clean Ru(0001) versus hydroxylated monoclinic ZrO2(-111) with bridging OH at 4.5 per nm², initial uptake of bis(ethylcyclopentadienyl)ruthenium after the inhibitor bis(dimethylamino)dimethylsilane (100 Pa; a full layer wherever it stays), gas-phase precursor at a pressure of 10 Pa by transition-state theory on rev-vdW-DF2//r²SCAN+rVV10 (no better than guessing on published processes) (remark: this method missed its lab check on sticking probabilities; first steps on ideal surfaces, not a film's selectivity; this approach missed its lab check on selectivity; uptake on Ru(0001) is rough; uptake on ZrO2 may be too low) → lg of the substrate-to-substrate uptake rate ratio, Ru(0001) divided by ZrO2, T = 150 °C 62.2